{"compound": "SrSb2O4", "space_group": "C2/m, monoclinic", "method": "r2SCAN+rVV10", "calculated least direct gap slope with log volume [eV]": -0.09, "hydrostatic bulk modulus [GPa]": 18.8}